DFT results

Compound, System, Functional, Shortest Cu-Al distance from the solute [Å], Voronoi volume of the Cu solute [Å³]
Cu at the Σ9 (221)[1-10] symmetric tilt grain boundary in fcc Al, "most stable site, one solute atom per 0.96 nm²", DFT (r2SCAN), 2.37, 13.2